Calculated properties

harmonic transition-state theory on r2SCAN+rVV10//rev-vdW-DF2 gives CH3C(O)2CHCO* dissociation into CH3C(CH)(O)O* and CO* on Ir(100) (remark: the same calculation in rev-vdW-DF2 missed its lab check on barriers) a log10 of the forward rate constant in s⁻¹ at 200 °C of 4.2, a log10 of the forward rate constant in s⁻¹ at 300 °C of 6.0, a log10 of the forward rate constant in s⁻¹ at 400 °C of 7.2 and a log10 of the reverse rate constant in s⁻¹ at 300 °C, per site at unit coverages of -0.5.